Simulation summary

HfTaAl$_{2}$ [P4/mmm] / r2SCAN / formation energy -0.32 eV/atom
TiRuRhPt [Pmmm] / r2SCAN / formation energy -0.66 eV/atom
Na4AgTeO6 [C2/c] / r2SCAN / formation energy -1.46 eV/atom
Fr2AgMoCl6 [Fm-3m] / r²SCAN+U+rVV10 / formation energy -1.62 eV/atom